Calculated properties

| Crystal | System | Method | Remark | (+1/0) charge transition level above the VBM of β-Ga2O3 [eV] | (0/-1) charge transition level above the VBM of β-Ga2O3 [eV] |
|---|---|---|---|---|---|
| interstitial H close to the a-SiO2/(010)-oriented β-Ga2O3 interface | 0.0 Å into the β-Ga2O3 from interface 2, bonded to 1 O at charge +1, bonded to 1 Ga at charge -1 | TASK | one site in one model; a metastable level in HSE06; the H stays a proton, with its electrons on the stack's own atoms; the same calculation in HSE06 missed its lab check | 3.89 | 3.29 |